When TS(SiH(CH$_3$)$_3$ + Cl → Si(CH$_3$)$_3$ + HCl, gas-phase abstraction) (doublet path) is calculated with ωB97X-D3(BJ), the length of the breaking Si–H bond is 1.77 angstrom, the MBO of the breaking Si–H bond is 0.45, the length of the forming Cl–H bond is 1.51 angstrom and the MBO of the forming Cl–H bond is 0.53.

When an In atom (bonded to 6 O; 3.15 Å from the defect) at an O vacancy (charge +2; the missing O was bonded to 2 In and 2 Zn; nearest metals Zn at 2.1 Å, In at 2.4 Å, Zn at 2.5 Å, In at 2.7 Å and In at 3.2 Å) in amorphous In-Zn oxide (In:Zn = 2:1) is calculated with LAK on r2SCAN geometries (remark: such values missed their lab check, which had only other elements; a learned potential made the glass), the indium-115 quadrupolar coupling C_Q is -207 MHz.

We ran PBEsol on random substitution of molybdenum by zinc in molybdenum (Mo) (space group Im$\bar{3}$m) (6.0 per 100 lattice sites) and found that its calculated density is 10.3 g/cm^3 and its ΔV/V$_0$ vs. the defect-free crystal with equal site count (uncertainty ≥ 0.5 percentage points) is -0.6 %.

When a Ge dangling bond back-bonded to three Ge atoms near the Al$_2$O$_3$/Ge(001) interface (0.6 Å into the Ge from interface 2, the lower (001) face of Ge against Al2O3, total charge -1, reaction: Ge-H + H in a bond of the channel → bare Ge + H2) is calculated with r2SCAN (remark: one path at one site in one model; the bonds that change differ from those named; not checked against measurements), the energy barrier from the initial state to the transition state is 0.54 eV.

We ran RPBE//rev-vdW-DF2 on the reaction Co(iPr-dad)2(g) + 3/2 Al(CH3)2Cl(g) → CoAl(s) + 1/2 AlCl3(g) + 13/6 CH3CHCH2(g) + 5/2 C2H4(g) + 4 HCN(g) + 7/2 CH4(g) (iPr-dad: 1,4-diisopropyl-1,4-diazabutadiene) (remark: this method missed its lab check, putting depositions too far uphill) and found that its ΔE$_{rxn}$ (electronic) is 2.89 eV, its Gibbs free energy of reaction at 200 °C and 1 bar partial pressure of each gas is -5.33 eV, its Gibbs free energy of reaction at 300 °C and 1 bar partial pressure of each gas is -6.87 eV and its Gibbs free energy of reaction at 400 °C and 1 bar partial pressure of each gas is -8.39 eV.

When an MFM capacitor at V = 0 (film: Pca21 HfO$_2$ (001), both electrodes: TiN (111) with Ti termination) (8 cation planes thick, rock-salt TiN strained to fit the film, abrupt single-domain model, polarization counted from cubic fluorite, with 1 O removed for each outermost cation at its top interface, polarized away from the top interface, planes counted from the interface that the polarization points away from) is calculated with r2SCAN+rVV10 (remark: not checked against measurements), the Fermi-level density of states of cation layer 7 is 0.018 per eV per cation and the Fermi-level density of states of cation layer 8 is 0.31 per eV per cation.

When Be on C's site next to Mg on C's site in C (space group Fd-3m) (charge -1, spin 1/2, about Cs symmetry, nucleus: C with 4 C at 1.53 to 1.55 Å, 2.37 Å from the atom with the most spin) is calculated with PBEsol on HSE06 geometries, the A$_{iso}$(¹³C) is 20.8 MHz, the axial component b of the carbon-13 hyperfine tensor (A∥ = a + 2b) is 3.65 MHz and the atomic spin population (Voronoi partitioning) is 0.028 electrons.

When cadmium(II) telluride (CdTe) (space group F$\bar{4}$3m) (in uniaxial strain normal to (100), lateral lattice held) is calculated with r2SCAN (remark: past the first instability in r2SCAN), the ΔV/V$_0$ at 27% tensile strain is 27.0 %, the ΔV/V$_0$ at 30% tensile strain is 30.0 %, the ΔV/V$_0$ at 33% tensile strain is 33.0 %, the ΔV/V$_0$ at 36% tensile strain is 36.0 %, the ΔV/V$_0$ at 39% tensile strain is 39.0 % and the ΔV/V$_0$ at 42% tensile strain is 42.0 %.

When the ligand transfer F* + BCl3 → Cl* + BFCl2, which hands Cl to a top Hf atom (originally bonded to 6 F; already with 1 Cl in place of as many F) on (100) facet of HfF$_4$ (1.52 nm² cell) is calculated with HSE06-D3(BJ)//r2SCAN+rVV10 (remark: r2SCAN+rVV10 missed its lab check on barriers; a more strongly bound state lies off this path; no saddle was found), the overall barrier including desorption (largest rise from any state to a later one) is 0.48 eV.

We ran binary-encounter-Bethe (BEB) theory on G0W0 levels//ωB97X-D3(BJ) on gaseous LaPhCl2 (name: dichloro(phenyl)lanthanum) (remark: not checked against measurements) and found that its Maxwellian EII rate coefficient at kT_e = 2 eV is 9.5e-16 m³/s, its Maxwellian EII rate coefficient at kT_e = 3 eV is 7.2e-15 m³/s, its Maxwellian EII rate coefficient at kT_e = 5 eV is 4.3e-14 m³/s and its Maxwellian EII rate coefficient at kT_e = 10 eV is 2e-13 m³/s.

When the gas-phase oxidative addition Mo(CH2CHCH2)Cp(CO) + CH4 → MoH(CH2CHCH2)(CH3)Cp(CO) is calculated with ωB97X-D3(BJ), the atomic charge of Mo in the first reactant from Hirshfeld population analysis is 0.43 e, the reacting C-H bond distance in reactant 2 is 1.10 angstrom, the Mayer bond order (MBO) of the reactive C–H bond in the second reactant is 1.00 and the Hirshfeld atomic charge q(C) in the second reactant is -0.17 e.

We ran RPA@PBEsol//r2SCAN+rVV10 on the reaction HCl(g) → HCl(surface, split or whole) on Ge(110):H with one H on every top-layer Ge atom, after uptake of 0.7 HCl per nm² (1.36 nm² cell) (remark: r2SCAN+rVV10 missed its lab check on metals; a rebuilt layer, which a real surface needn't reach) and found that its mean energy of reaction for building up this coverage from zero is 0.02 eV.

When the reaction ScBr* + H* → Sc* + HBr* on Sc/Si-terminated ScSi(010) (axes c < a < b) is calculated with harmonic transition-state theory on r2SCAN+rVV10//rev-vdW-DF2 (remark: the same calculation in rev-vdW-DF2 missed its lab check on barriers; the path's real top is probably higher; a lower minimum lies just before the saddle; only an estimate, as no saddle converged), the log10 of the forward rate constant in site⁻¹ s⁻¹ at 200 °C and unit coverages is -23.1, the log10 of the forward rate constant in site⁻¹ s⁻¹ at 300 °C and unit coverages is -16.6 and the log10 of the forward rate constant in site⁻¹ s⁻¹ at 400 °C and unit coverages is -12.0.

We ran r2SCAN on Co diffusing along the Σ7 (321) grain boundary with symmetric tilt about [$\bar{1}$11] in face-centred cubic Cu (remark: this method missed its lab check) and found that its relative energy of substitutional Co, referenced to the most stable Co state there is 0.00 eV, its energy difference between the substitutional Co–vacancy pair on Cu sites and the most stable state of Co there is 0.34 eV and its relative energy of the Co interstitial or interstitialcy, referenced to the most stable Co state there is 0.49 eV.

When a regular Si-Si bond near the interface of SiO$_2$ on relaxed Si$_{0.75}$Ge$_{0.25}$(001) (0.7 Å into the Si0.75Ge0.25 from interface 2, at a site bonded to 1 O + 3 Si) is calculated with TASK (remark: one site in one model; shallow levels aren't counted), the lowest-energy charge state over the entire Si$_{0.75}$Ge$_{0.25}$ bandgap is 0.00 e.

We ran HSE06 on the vacancy-Al pair (VO–AlGe) in rutile germanium(IV) oxide (space group P4$_2$/mnm) (charge 0, spin 1/2, about C2v symmetry, nucleus: O with 3 Ge at 1.88 to 1.91 Å, 3.28 Å from the atom with the most spin, mean of 4 alike) (remark: this charge is never the stable one) and found that its principal component of A(¹⁷O) with the smallest absolute value is -4.76 MHz, its principal component of A(¹⁷O) with the second-largest magnitude is -4.81 MHz, its largest-magnitude principal value of the ¹⁷O hyperfine tensor is -8.46 MHz and its core spin-polarisation contribution to A$_{iso}$(¹⁷O) is 0.83 MHz.

When antipolar o-HfO$_2$ (Pbca) with 6.25% Sr cation substitution compensated by 3.12% vacancies on the O sublattice (clamped to the polar phase's (111) plane at 0% biaxial strain, in its own lowest orientation, one quasi-random Hf30Sr2O62 cell) is calculated with r2SCAN+rVV10, the average QTAIM atomic charge of Sr is 1.60 e, the average QTAIM atomic charge of Hf is 2.72 e and the average QTAIM atomic charge of O is -1.37 e.

We ran r2SCAN+rVV10 on antipolar o-ZrO$_2$ (Pbca) with 12.5% Sc cation substitution compensated by 3.12% vacancies on the O sublattice (clamped to the polar phase's (001) plane at -2% biaxial strain, in its own lowest orientation, one quasi-random Zr28Sc4O62 cell) and found that its average QTAIM atomic charge of Sc is 2.12 e, its average QTAIM atomic charge of Zr is 2.68 e and its average QTAIM atomic charge of O is -1.35 e.

We ran r2SCAN+rVV10//rev-vdW-DF2 on Ni(TMEDA)Cl$_2$* + Al(C$_2$H$_5$)$_2$* → Ni(TMEDA)Cl* + Al(C$_2$H$_5$)$_2$Cl* on Al-terminated NiAl(100) (tmeda: tetramethylethylenediamine) (remark: this method puts whole depositions too far uphill) and found that its energy of reaction with all species adsorbed separately is 0.00 eV.

We ran PBE0-D3(BJ)/SMD//B3LYP-D4 on HF-induced splitting of Si(OH)$_3$-OSi(OH)$_3$ (SiO$_2$ model cluster) at its Si–O bond under aqueous conditions (no further explicit waters, etchant at 1 mol/L, associative path) (remark: this method missed its lab check) and found that its G$_{rel}$ of the reactant complex (RC) at 25 °C, with the infinitely separated reactants set to zero is -0.4 kJ/mol, its ΔG at 25 °C from the separated reactants to the first transition state (Si–F bond formation with hydrogen transfer) is 93.4 kJ/mol, its relative Gibbs energy of the intermediate adduct (25 °C, separated reactants taken as zero) is 7.2 kJ/mol, its ΔG$_{TS2}$ (Si-O breaking + H transfer, T = 25 °C, relative to the free reactants) is 93.1 kJ/mol and its ΔG of the product complex vs. separated reactants (25 °C) is -9.3 kJ/mol.

We ran LAK ΔSCF on r2SCAN geometries on a Ga atom (neighbours O at 1.80, 1.85, 1.85 and 1.91 Å; nearest metal Zn at 2.85 Å; 2.08 Å from the defect) at an O vacancy (charge +2; the missing O was bonded to 3 Ga and 1 Zn; nearest metals Ga at 2.1 Å, Ga at 2.3 Å, Ga at 2.3 Å, Zn at 2.4 Å and Ga at 3.0 Å) in amorphous multicomponent oxide with In, Ga and Zn cations in a mole ratio of 1:3:2 (remark: not checked against measurements; a learned potential made the glass; without the cell's charged background, about 0.2 eV higher per unit of positive charge) and found that its Ga 2p chemical shift in binding energy, referenced to the average of all Ga sites in the defect-free film is 0.70 eV.

We ran BEEF-vdW on rev-vdW-DF2 geometries on an ordered monolayer of the phosphonic acid C12H27O3P (R-PO(OH)2 → RPO3H* + ½ H2, R = dodecyl) on clean Co(0001) (remark: this kind of calculation missed its lab check) and found that its packing density with the lowest energy per molecule among 3.17, 3.81 and 4.76 is 4.76 molecules/nm².

We ran RPBE//r2SCAN+rVV10 on the etch reaction CdF2(s) + 2 HCOOH(g) → Cd(HCOO)2(g) + 2 HF(g) of bulk solid CdF$_2$ (space group Fm-3m) (remark: only r2SCAN+rVV10 has a lab check's verdict) and found that its energy of the overall reaction per atom removed is 1.01 eV.

We ran HSE06 on Zn-site Ir (IrZn) in B4 zinc monoxide (charge 0, spin 3/2, about C3v symmetry, nucleus: O with 3 Zn at 1.96 to 1.97 Å and 1 Ir at 2.13 Å, 2.13 Å from the atom with the most spin) and found that its a$_{iso}$(¹⁷O) is -17.2 MHz, its uniaxial hyperfine constant b of the oxygen-17 nucleus (A∥ = a + 2b) is -2.91 MHz, its ¹⁷O quadrupole coupling constant is -1.55 MHz, its asymmetry parameter η is 0.00, its atomic spin population (Voronoi partitioning) is 0.139 electrons and its PAW-sphere s spin population of the atom is 0.006 electrons.